Within r2SCAN, Cl substituting for Si at the (211) twin boundary in C11b MoSi2 (substituting for Si 1.2 Å from the boundary plane, one solute atom per 0.85 nm²) (remark: not checked against measurements) is found to have a segregation energy from a substitutional site in bulk MoSi2 (negative if bound) of -1.62 eV.